First-principles data

alpha-TiAu, uniaxially strained by +2.4% along [001]
functional: HSE06 hybrid DFT
remark: without LO-TO splitting
highest optical phonon frequency at Γ: 309 cm^-1

Hf2ZnAl3 in R-3m, no. 166
functional: HISS
remark: without LO-TO splitting
highest optical phonon frequency at Γ: 485 cm^-1

Ni5GeGa in P4/mmm, no. 123
functional: HSE06 hybrid DFT
remark: without LO-TO splitting
highest optical phonon frequency at Γ: 295 cm^-1

BeZnCdTe3 in Cc, no. 9
functional: SevenNet-l3i5 (machine-learned potential)
remark: without LO-TO splitting
highest optical phonon frequency at Γ: 379 cm^-1

B19 MoPt, under +1.2% shear between [010] and [001]
functional: HISS
remark: without LO-TO splitting
highest optical phonon frequency at Γ: 239 cm^-1

GaAl4As3P2 in R3m, no. 160
functional: PET-OMAD-S (machine-learned potential)
remark: without LO-TO splitting
highest optical phonon frequency at Γ: 442 cm^-1

BaLuO6I in P312, no. 149, under biaxial strain of +2% in the (0001) plane
functional: HSE06 hybrid DFT
remark: without LO-TO splitting
highest optical phonon frequency at Γ: 707 cm^-1

RuPt2Zn in P4/mmm, no. 123
functional: optB88-vdW
remark: without LO-TO splitting
highest optical phonon frequency at Γ: 211 cm^-1

Cd5SSeTe3 in R3m, no. 160, uniaxially strained by +1.6% along [0001]
functional: r2SCAN meta-GGA
remark: without LO-TO splitting
highest optical phonon frequency at Γ: 266 cm^-1

KAlSiO4 in I-4, +3.6% biaxial strain in the (110) plane
functional: DFT (PBEsol)
remark: without LO-TO splitting
highest optical phonon frequency at Γ: 992 cm^-1

Sn3SiGe4 in Amm2, no. 38, under biaxial strain of +1% in the (100) plane
functional: rev-vdW-DF2
remark: without LO-TO splitting
highest optical phonon frequency at Γ: 310 cm^-1

Ba4GeP in P4/mmm, no. 123
functional: DFT (PBEsol)
remark: without LO-TO splitting
highest optical phonon frequency at Γ: 190 cm^-1